Task: estimate the r2SCAN with HSE06 band edges result for V_Rb in NASICON-type O12P3RbSn2 (site 3a: 0 0 0) (remark: further charges may be stable).
Answer: ε(−/0) − Ev 1.56 eV and Ec − ε(−/0) 4.14 eV

Task: estimate the r²SCAN result for the (001) face of Ruddlesden–Popper La2Li2O10Ti3 (terminated by half a plane of Li, with O beneath).
Answer: half the trace of the surface stress tensor (tensile positive) -0.3 N/m